Crystal, Space group, Case, Functional, Remark, Result
O_i in a-Ga-Zn-O (Ga:Zn = 1:1), -, "at a site where it rests at charge 0 as a peroxide ion, with O bonded to Ga at 1.92 Å, Ga at 1.93 Å, and O bonded to Zn at 2.04 Å, Zn at 2.13 Å, Fermi level at the conduction band minimum, against ½O2", r²SCAN, "a learned potential made the glass; not checked against measurements, and a related check on crystals missed; a single hole may be bound too weakly; one site in one model; may include the glass's own relaxation; a lower form of another sort isn't counted; the holes would rather be in the valence band", "E_form, charge state -1 0.05 eV"
amorphous In-Zn oxide (In:Zn = 1:5), -, "Zn atom (bonded to 4 O; 2.61 Å from the defect) at an O vacancy holding two H (charge +2; as one H on metal and a hydroxyl; the missing O was bonded to 2 In and 2 Zn; nearest metals Zn at 1.8 Å, In at 2.4 Å, In at 2.4 Å, Zn at 2.8 Å and Zn at 3.6 Å)", HSE06 on r2SCAN geometries, such values missed their lab check; a learned potential made the glass, C_Q(⁶⁷Zn) -23.4 MHz
VN, P-6m2, vanadium-site Sn, r²SCAN, not checked against measurements, dissolution energy of Sn with elemental bulk Sn and V as reference states 6.81 eV
"Si(100)-(2×1):OH,H (1 OH + 1 H per dimer, all OH on one side of the row)", -, "reaction O-H* + Ta(NMe2)5 → O-Ta(NMe2)4* + HNMe2 (first ligand exchange), 1.18 nm² cell", r2SCAN+rVV10, this method missed its lab check on barriers, energy barrier relative to the adsorbed reactants 0.05 eV; E(TS) − E(separated reactants) -0.94 eV; reverse barrier height measured from the adsorbed product state 1.45 eV; maximum rise in energy from any state to a later one on the full reaction and desorption profile 1.04 eV
a shorted capacitor of wurtzite Al0.86B0.14N (0001) between Si-ended NiSi2(111) electrodes, -, "8 cation planes thick, ordered alloy with zigzag chains of the rarer cation, fluorite-type NiSi2 strained to fit the film, abrupt single-domain model", r2SCAN+rVV10, not checked against measurements, "principal strain ε_min of the electrode constrained to the film lattice (negative if compressive) 5.4 %; electrode ε1 (higher principal value, matched to film, tensile +) 5.8 %"
Cu(P(CH3)3)(acac) adsorbed on Al-terminated θ-CuAl2(001) precovered with 2.7 CH3CH(CH2)CH3 per nm², -, "1.83 nm² cell, acac: acetylacetonate", rev-vdW-DF2, "the surface itself rearranges; a bond is so stretched that an adsorbate may be little more than its pieces; the layer rearranges into a higher form than its reference, and a lower one may exist; an adsorbed state may be short-lived; it may split as it lands; the search may have missed a lower arrangement of the layer", sum of net atomic Bader charges over the adsorbate -2.86 e; ΔΦ (after minus before adsorption) -0.59 eV; highest-frequency harmonic mode of the adsorbate 3081 cm^-1
amorphous WO3, -, "reaction W-O + HBr → W-Br + H-O of one molecule with one W-O bond, at one 1.76 Å bond picked for a low product, with the attacked W bonded to 5 O, and the leaving O to 2 W at an angle of 126° to the bond, before the molecule comes", r2SCAN+rVV10, "a learned potential made the glass; its cells are open ones, with large voids", atoms-in-molecules (AIM) charge on the W undergoing attack 2.94 e; Bader charge of the leaving oxygen -1.01 e
gas-phase dissociative ionization e⁻ + NbCl4(OSiMe3) → NbCl4⁺ + OSiMe3 + 2 e⁻, -, -, B2GP-PLYP-D3(BJ)//ωB97X-D3(BJ), not checked against measurements, "Eth (thermochemical, 0 K) 11.95 eV"
Ir(acac)3(ads) → Ir(CH3C(O)CC(CH3)O)(acac)2(ads) + H(ads) on CO-precovered Ir(111) (3.7 CO/nm²), -, "1.61 nm² cell, acac: acetylacetonate", rev-vdW-DF2, this method missed its lab check on clean surfaces' barriers, "forward barrier Ea,fwd, referenced to the adsorbed reactant 0.50 eV; transition-state destabilization relative to the clean surface, both energies referenced to the gas (positive = less stable) 0.62 eV"
solid Lu(C11H24N3)(C5H5)2 (C11H24N3 has SMILES CC(C)[N-]C(=NC(C)(C)C)NC(C)C), -, "molecular crystal, space group Pbca, 8 formula units per primitive cell, hypothetical packing copied from the Yb analogue", r2SCAN-D4//rev-vdW-DF2, the same calculation in rev-vdW-DF2 missed its lab check on differences between like compounds, "E_sub (no ZPE or thermal corrections) 120.1 kJ/mol; enthalpy of sublimation at 298 K, estimated as the static sublimation energy minus 2RT 115.2 kJ/mol; D4 term of the sublimation energy excluding zero-point and thermal effects 79.3 kJ/mol"
amorphous Ga-Zn oxide (Ga:Zn = 5:1), -, "O atom (bonded to 2 Ga and 1 Zn; 2.48 Å from the defect) at interstitial H (charge -1; as H on metal; nearest metals Ga at 1.6 Å, Ga at 2.1 Å, Ga at 2.5 Å, Ga at 3.0 Å and Ga at 3.7 Å)", r²SCAN, such values missed their lab check; a learned potential made the glass; usually not the lowest form at this charge; includes a lasting rearrangement of the glass, ¹⁷O quadrupole coupling constant (C_Q) 5.13 MHz; quadrupolar asymmetry parameter ηQ 0.39
Sn-doped Ru(10-11) (one substitutional Sn in the topmost layer), -, -, BEEF-vdW on rescaled rev-vdW-DF2 geometries, the same calculation in rev-vdW-DF2 missed its lab check on pure metals, Sn-for-Ru substitution energy vs. α-Sn(s) and Ru(s) -1.77 eV; segregation energy ΔE_seg referenced to a like site 4.4 Å beneath the surface (negative values favour this site) -2.45 eV
hydroxylated m-HfO2(-111) with terminal and bridging OH coverages of 2.3 and 2.3 nm⁻², -, "surface O atom (bonded to 2 Hf, and to Ga of the adsorbate; 0.7 Å below the adsorbate-free surface's top heavy atom) beside the adsorbed product of the step O-H* + O-Ga(OH)2* → (O)2Ga(OH)* + H2O (earlier: GaMe3 binds at O-H and loses Me as CH4, then H2O replaces the grafted group's Me with OH, releasing CH4 (twice)), coverage 0.76 per nm²", PBEsol ΔSCF on r2SCAN+rVV10 geometries, "its lab check passed, but had no case like this; the product may have lower forms", "O 1s core-level binding energy (CLBE, from the surface's pre-adsorption vacuum level, aligned to one measured peak) 535.35 eV; EB(O 1s) − EB(substrate O 1s) 0.00 eV"
bare bixbyite In2O3(111), -, "ligand transfer O* + SOF2 → O-SOF* + F*, which hands F to a top In atom (originally bonded to 5 O), 1.78 nm² cell", ωB97M-V//r2SCAN+rVV10, not checked against measurements, energy change from the separated reactants to the product -0.95 eV
reactant complex of the gas-phase ligand exchange Sn(N(CH3)2)4 + SiH2Cl2 → Sn(N(CH3)2)3Cl + SiH2ClN(CH3)2, -, singlet, ωB97X-D3(BJ), -, d(Sn–N) for the bond broken by the reaction 2.05 Å; Sn-N Mayer bond order (bond broken by the reaction) 0.75; d(Si–Cl) for the bond broken by the reaction 2.14 Å; Si-Cl Mayer bond order (bond broken by the reaction) 0.97; r(Sn–Cl) for the bond made in the reaction 4.71 Å; Sn-Cl Mayer bond order (bond formed by the reaction) 0.00
HfZrO4, Pc, "Si on Hf's site next to Ta on Hf's site, polar orthorhombic phase, Hf and Zr in alternate (001) planes, charge -1, C1 symmetry, atom: the defect's Si, with 3 O as neighbours", RPBE at r2SCAN's lattice, -, Einstein frequency along the stiffest axis (all other atoms fixed) 417 cm^-1
"amorphous multicomponent oxide with In, Ga and Zn cations in a mole ratio of 2:3:1", -, "O atom (bonded to 3 Ga; 2.49 Å from the defect) at interstitial H (charge -1; as H on metal; nearest metals Ga at 1.7 Å, In at 2.2 Å, Ga at 2.8 Å, Zn at 2.9 Å and In at 3.0 Å)", r²SCAN, such values missed their lab check; a learned potential made the glass; usually not the lowest form at this charge; includes a lasting rearrangement of the glass, ¹⁷O quadrupole coupling constant (C_Q) 5.19 MHz; quadrupolar asymmetry parameter ηQ 0.57
"thermal ALD of copper on Cu(111) with [CuI]3 as the precursor, followed by CH3CH2I and then H2", -, "doses: 10 Pa for 2 s then 100 Pa for 10 s then 100 Pa for 10 s, with 5 s purges", a mean-field microkinetic model on rev-vdW-DF2 (worse than guessing on published processes), "this model missed its lab check; growth may be false or begin too cold, as the functionals may put it too far downhill; no growth of Cu", net growth per cycle (GPC) of Cu at 200 °C 0.010 atoms/nm²
a shorted capacitor of polar (Pca21) Hf0.5Zr0.5O2 (001) between Mo(110) electrodes, -, "8 cation planes thick, ordered alloy, bcc Mo strained to fit the film, abrupt single-domain model, polarization counted from cubic fluorite", RPBE on r2SCAN+rVV10 geometries, the same calculation in r2SCAN+rVV10 missed its lab check; includes any change in the interface's bonding, switching-induced shift of the electron injection barrier (P away from minus toward the electrode) 0.06 eV
amorphous Ga2O3, -, "O atom (bonded to 3 Ga; 2.55 Å from the defect) at an O vacancy holding one H (charge -1; as H on metal; the missing O was bonded to 3 Ga; nearest metals Ga at 2.0 Å, Ga at 2.0 Å, Ga at 2.6 Å, Ga at 2.7 Å and Ga at 3.0 Å)", LAK on r2SCAN geometries, such values missed their lab check; a learned potential made the glass; metals trap two of the electrons, ¹⁷O quadrupole coupling constant (C_Q) 3.47 MHz
Si–O bond cleavage in SiF3-OSi(OH)3 (a cluster model of SiO2) by F⁻ in aqueous solution, -, "2 further explicit waters, etchant at 1 mol/L, associative path", LC-ωPBE-D3(BJ)/SMD//B3LYP-D4, this method missed its lab check, ΔG of the product complex vs. separated reactants (25 °C) -40.5 kJ/mol
a-InGaO (In:Ga = 1:2), -, "In atom (bonded to 6 O at 2.12 to 2.39 Å), defect-free, quenched sample 3", HSE06 on r2SCAN geometries, "such values missed their lab check, which had only other elements; a learned potential made the glass; the sign means little, as η is near 1", nuclear quadrupole interaction constant C_Q(¹¹⁵In) 148 MHz
Si2CN4, Aea2, interstitial Ti, DD-RSH-CAM, -, "nearest-neighbour Ti–N distance, charge state -4 2.07 Å"
NiSi2, Fm-3m, "dissolved Os, rich limits set by the pure elements or spontaneous vacancies, ignoring other compounds", PBEsol on r2SCAN geometries, the same calculation in r2SCAN missed its lab check, "activation energy for Ni-vacancy-mediated diffusion at equilibrium under Ni-rich conditions, referenced to the most stable site 6.80 eV; equilibrium activation energy for diffusion by the Ni vacancy mechanism, relative to its most stable site (Si-rich limit) 5.45 eV"
"a-SiOₓ (x = 1.75, Si40O70 model)", -, "reaction Si-O + HBr → Si-Br + H-O of one molecule with one Si-O bond, at one 1.63 Å bond picked as typical, with the attacked Si bonded to 3 O and 1 Si, and the leaving O to 2 Si at an angle of 147° to the bond", PBE0-D3(BJ) on r2SCAN+rVV10 geometries, the same calculation in r2SCAN+rVV10 missed its lab check on reaction energies; the glass is a bond-switching model; the attacked bond doesn't fully break, overall reaction energy from the free gas molecule and guest-free glass to the product (negative if downhill) 1.17 eV
AlH3(N(CH3)3) adsorbed on Mo(110) precovered with 10.7 F per nm², -, 1.12 nm² cell, r2SCAN+rVV10//rev-vdW-DF2, "the same calculation in rev-vdW-DF2 missed its lab check on clean surfaces; the layer rearranges into a higher form than its reference, and a lower one may exist; an adsorbed state may be short-lived; it may split as it lands; the layer has a lower arrangement that the search missed", change in adsorption energy relative to the clean surface (positive = weaker binding) 0.24 eV
GaAl7N8, Cm, "interstitial Li, an ordered alloy", HSE, a lower state may be missing; this method missed its lab check, most positive stable charge state 1 e; lower limit of the stable charge states 0.00 e
4H-SiC, P63mc, "C interstitial adjacent to Si-site Sc, on the quasi-cubic site of Si, net spin 1 μB at charge 0 and 0 μB at charge -1, in a metastable form at charge -1", HISS + one-dimensional multiphonon theory with HSE06 coupling, "from an extrapolated curve; other routes probably dominate; such values missed their lab check badly, and real capture can be far faster", "hole capture cross-section σp at 300 K via direct multiphonon emission, defect charge q = -1 before capture 1.1e-21 cm²"
"vacant O site with NH introduced, near the interface of amorphous SiO2 on amorphous InGaZnO4", -, 2.2 Å into the amorphous InGaZnO4 from interface 1, r²SCAN, one site in one model; a lower structure may be missing; not checked against measurements, "energy required to remove the bound NH as a free radical with the electron chemical potential at mid-gap of amorphous InGaZnO4 3.17 eV; NH binding energy referenced to the isolated radical (EF at the conduction band edge EC of amorphous InGaZnO4, positive if favorable) 4.68 eV"
fourth transition state in the aqueous cleavage of the B-N bond of B(NH2)2-NHB(NH2)2 (a cluster model of boron nitride) by HF2⁻, -, "3 further explicit waters, etchant at 1 mol/L, associative path; at this point: B-N breaks", B3LYP-D4/C-PCM, -, B–N distance to the leaving group 2.226 Å; absolute value of the imaginary frequency 214 cm^-1
diamond-cubic Ge, -, "C on a lattice site adjacent to C on a lattice site, net spin 0 μB at charge -2 and 1 μB at charge -3, in a metastable form at charge -2", HISS, a lower electronic state was found; the pair isn't bound at some charges; such values missed their lab check, emission FWHM at 0 K for hole capture in charge state -3 0.13 eV
Pd2Si, P-62m, "Pd-site Y, the lowest of the inequivalent sites, rich limits set by the pure elements or spontaneous vacancies, ignoring other compounds", optB86b-vdW on r2SCAN geometries, not checked against measurements, "defect formation energy of dissolved Y, Pd-rich chemical potentials, bulk Y reference -0.64 eV; defect formation energy of dissolved Y, Si-rich chemical potentials, bulk Y reference -1.65 eV"